Compound & Space group & Case & Functional & Remark & Substitution energy E$_{sub}$ [eV] \\
\hline
PbSn$_{2}$SSe$_{2}$ & P3m1, No. 156 & indium substitutional on lead, on 1 of 4 sublattice sites & PET-OMat-S (machine-learned potential) & - & 0.33 \\
BaSeS & Cc & Br substituting for S, 1 in 8 & rSCAN & doubtful: it includes the strain energy of another functional's geometry & -0.52 \\
ScAl$_{2}$P$_{3}$ & P$\bar{6}$m2, No. 187 & carbon substitutional on phosphorus (next to 6 Al), on 1 of 12 sublattice sites & DFT-PBE & - & 2.62 \\
Ti$_{3}$TaSi$_{8}$ & C222, No. 21 & hafnium substitutional on titanium (site 2 of 2), on 1 of 6 sublattice sites & DFT-PBE & - & 0.33 \\